DFT results

Crystal	Space group	Functional	Superconducting temperature by anisotropic Eliashberg theory [K]
tetragonal ScMg2Zr2	I4/mmm, no. 139	anisotropic Eliashberg theory in PBEsol	1.1
cubic Os2TiAl	Fm-3m, no. 225	anisotropic Eliashberg theory in PBEsol	0.1
tetragonal Lu2Hf2TaAg3	P4/mmm, no. 123	anisotropic Eliashberg theory in PBEsol	2.2
LuTl	Pm-3m	anisotropic Eliashberg theory in PBEsol	0.8
trigonal Ag3O	P-31m, no. 162	anisotropic Eliashberg theory in PBEsol	0.0
trigonal Rh2CuH3	P-3m1, no. 164	anisotropic Eliashberg theory in PBEsol	0.4
orthorhombic SrZnSi2	Cmcm, no. 63	anisotropic Eliashberg theory in PBEsol	1.2
cubic RhGaGe	F-43m, no. 216	anisotropic Eliashberg theory in PBEsol	10.3
tetragonal Ti2CN	P4/mmm, no. 123	anisotropic Eliashberg theory in PBEsol	2.4
La2YGa2	P4/mbm	anisotropic Eliashberg theory in PBEsol	2.8
ThRh4Si6	P-6m2	anisotropic Eliashberg theory in PBEsol	3.2
tetragonal BaAuSn3	P4/nmm, no. 129	anisotropic Eliashberg theory in PBEsol	0.2